iron in Im-3m, #229 ((112)[11-1] shear loading, all other σ_ij = 0) was studied in GGA-PBEsol, where its distance between the Fe-Fe neighbours that the load stretches most (at 17.5% shear strain) equals 2.599 Å and its distance between the Fe-Fe neighbours that the load stretches most (at 21% shear strain) equals 2.644 Å.